Simulation summary

r²SCAN+U predicts that VAl4MgO8 [R3m] has an EFG tensor eigenvalue Vzz for Mg of -0.30 ×10²¹ V/m², an EFG asymmetry parameter η at the Mg site of 0.00, a Mg quadrupolar coupling magnitude of 1.42 MHz, a frequency of the uppermost Mg NQR line of 0.427 MHz, an EFG tensor eigenvalue Vzz for V of -1.49 ×10²¹ V/m² and an EFG asymmetry parameter η at the V site of 0.00.

r2SCAN gives Cs2PtSe2O6 [C2/m] an EFG tensor eigenvalue Vzz for Cs of 1.34 ×10²¹ V/m², an EFG asymmetry parameter η at the Cs site of 0.55, a Cs quadrupolar coupling magnitude of 0.111 MHz, a frequency of the uppermost Cs NQR line of 0.023 MHz, an EFG tensor eigenvalue Vzz for Se of -34.6 ×10²¹ V/m² and an EFG asymmetry parameter η at the Se site of 0.04.

r²SCAN+rVV10 gives SrRb3Cs2Br6 [C2/m] an EFG tensor eigenvalue Vzz for Cs of 3.07 ×10²¹ V/m², an EFG asymmetry parameter η at the Cs site of 0.31, a Cs quadrupolar coupling magnitude of 0.255 MHz, a frequency of the uppermost Cs NQR line of 0.054 MHz, an EFG tensor eigenvalue Vzz for Sr of -0.93 ×10²¹ V/m² and an EFG asymmetry parameter η at the Sr site of 0.07.

r²SCAN+U gives Cs2MnSO4F3 [P2_1/c] an EFG tensor eigenvalue Vzz for S of 3.31 ×10²¹ V/m², an EFG asymmetry parameter η at the S site of 0.70, a S quadrupolar coupling magnitude of 5.55 MHz and a frequency of the uppermost S NQR line of 2.99 MHz.

r2SCAN gives RuMnLaAs2 [I-4m2] an EFG tensor eigenvalue Vzz for As of -6.05 ×10²¹ V/m², an EFG asymmetry parameter η at the As site of 0.57, an As quadrupolar coupling magnitude of 45.5 MHz and a frequency of the uppermost As NQR line of 24.0 MHz.

r²SCAN+rVV10 gives NaSeO2 [P2/c] an EFG tensor eigenvalue Vzz for Na of -1.15 ×10²¹ V/m², an EFG asymmetry parameter η at the Na site of 0.66, a Na quadrupolar coupling magnitude of 2.89 MHz, a frequency of the uppermost Na NQR line of 1.54 MHz, an EFG tensor eigenvalue Vzz for Se of -25.6 ×10²¹ V/m² and an EFG asymmetry parameter η at the Se site of 0.93.

r2SCAN gives cubic antiperovskite copper palladium nitride an EFG tensor eigenvalue Vzz for Pd of 0.00 ×10²¹ V/m², an EFG tensor eigenvalue Vzz for Cu of -0.86 ×10²¹ V/m², an EFG asymmetry parameter η at the Cu site of 0.00, a Cu quadrupolar coupling magnitude of 4.58 MHz, a frequency of the uppermost Cu NQR line of 2.29 MHz and an EFG tensor eigenvalue Vzz for N of 0.00 ×10²¹ V/m².

r2SCAN predicts that RuAg3Br2F6 [C2/m] has an EFG tensor eigenvalue Vzz for Ru of -3.70 ×10²¹ V/m², an EFG asymmetry parameter η at the Ru site of 0.12, a Ru quadrupolar coupling magnitude of 41.2 MHz, a frequency of the uppermost Ru NQR line of 12.3 MHz, an EFG tensor eigenvalue Vzz for Br of 17.4 ×10²¹ V/m² and an EFG asymmetry parameter η at the Br site of 0.57.

r2SCAN gives Au2Pd8Y [C2/m] an EFG tensor eigenvalue Vzz for Y of -0.87 ×10²¹ V/m² and an EFG asymmetry parameter η at the Y site of 0.88.

r²SCAN+rVV10 gives Cs3RbK2I6 [C2/m] an EFG tensor eigenvalue Vzz for Rb of 1.09 ×10²¹ V/m², an EFG asymmetry parameter η at the Rb site of 0.36, a Rb quadrupolar coupling magnitude of 3.53 MHz, a frequency of the uppermost Rb NQR line of 1.80 MHz, an EFG tensor eigenvalue Vzz for K of 0.32 ×10²¹ V/m² and an EFG asymmetry parameter η at the K site of 0.06.

r2SCAN gives IrSrGe [P2_13] an EFG tensor eigenvalue Vzz for Sr of -0.09 ×10²¹ V/m², an EFG asymmetry parameter η at the Sr site of 0.00, a Sr quadrupolar coupling magnitude of 0.695 MHz, a frequency of the uppermost Sr NQR line of 0.116 MHz, an EFG tensor eigenvalue Vzz for Ge of 13.8 ×10²¹ V/m² and an EFG asymmetry parameter η at the Ge site of 0.00.

r2SCAN gives NbScSb [Pnma] an EFG tensor eigenvalue Vzz for Sc of 1.36 ×10²¹ V/m², an EFG asymmetry parameter η at the Sc site of 0.66, a Sc quadrupolar coupling magnitude of 7.23 MHz, a frequency of the uppermost Sc NQR line of 1.48 MHz, an EFG tensor eigenvalue Vzz for Nb of -4.83 ×10²¹ V/m² and an EFG asymmetry parameter η at the Nb site of 0.44.

r²SCAN+rVV10 gives C8H12FeN2O4S [Pmc2_1] an EFG tensor eigenvalue Vzz for N of -6.95 ×10²¹ V/m², an EFG asymmetry parameter η at the N site of 0.33, a N quadrupolar coupling magnitude of 3.44 MHz, a frequency of the uppermost N NQR line of 2.86 MHz, an EFG tensor eigenvalue Vzz for Fe of 18.4 ×10²¹ V/m² and an EFG asymmetry parameter η at the Fe site of 0.08.

r²SCAN+rVV10 gives Bi3Ba2 [P4/mbm] an EFG tensor eigenvalue Vzz for Ba of 4.73 ×10²¹ V/m², an EFG asymmetry parameter η at the Ba site of 0.04, a Ba quadrupolar coupling magnitude of 27.0 MHz and a frequency of the uppermost Ba NQR line of 13.5 MHz.

r2SCAN gives ZnRu3La3 [P2_1/m] an EFG tensor eigenvalue Vzz for Zn of 9.60 ×10²¹ V/m², an EFG asymmetry parameter η at the Zn site of 0.64, a Zn quadrupolar coupling magnitude of 28.3 MHz and a frequency of the uppermost Zn NQR line of 7.95 MHz.

r2SCAN gives CaTlIO6 [P-31c] an EFG tensor eigenvalue Vzz for I of 1.79 ×10²¹ V/m², an EFG asymmetry parameter η at the I site of 0.00, an I quadrupolar coupling magnitude of 29.7 MHz, a frequency of the uppermost I NQR line of 8.91 MHz, an EFG tensor eigenvalue Vzz for O of 13.6 ×10²¹ V/m² and an EFG asymmetry parameter η at the O site of 0.68.